Simulation summary

At the HSE06 ΔSCF level, a Si atom (bonded to 3 O at 1.60 to 1.63 Å and 1 Se at 2.22 Å; bonded to the added Se; 2.2 Å into the amorphous SiO2 from the interface) at an N dangling bond (backed by two Si) with Se in place of the N (charge 0; 2.1 Å into the amorphous SiO2 from the interface) in a stack of model of the nitrided Si(001)–SiO2 interface (remark: atoms' shifts narrowly missed their lab check; one small model of the interface; the frozen core made Si's shifts 12% too large in test molecules; includes this model's interface dipole) shows a core-level Si 2p binding-energy shift (relative to the mean line inside the Si without the defect) of 3.36 eV.